Calculated properties

According to HSE06 hybrid DFT, CdIn2GeN4 [I-42m] has an average volume per atom of 14.3 Å3/atom. According to GGA-PBEsol, N substituting for O (next to 1 Ge) in U2SiGeO8 [I-4] (6.25% N) has a net magnetic moment of the simulation cell (spin only) of 7 Bohr magnetons and a highest spin magnetic moment among all atomic sites of 1.548 Bohr magnetons. At the r2SCAN meta-GGA level, As_Sb (next to 3 Hf and 2 Mo) in HfMoSb4 [Cm] (1/32 substitution) shows a substitution energy of -0.26 eV. According to r²SCAN+rVV10, the (11-20) face of K4ZnSb2 [R-3m] (5.9-Å-thick slab) has a theoretical lowest direct band-gap energy E_dir of 0.931 eV.